K4BaI6 (potassium barium iodide) (space group R-3c), (01-12) slab by r2SCAN+rVV10 → γ_surf 0.19 J/m2
ZrMoN2 (zirconium molybdenum nitride) (space group Pnma), (103) slab by r2SCAN meta-GGA → γ_surf 1.98 J/m2
delta-Pd2Al3 (space group P-3m1), (0001) slab by r2SCAN meta-GGA → γ_surf 1.60 J/m2
Ti4SnO10 (space group P-1), (-111) surface by r2SCAN meta-GGA → γ_surf 0.72 J/m2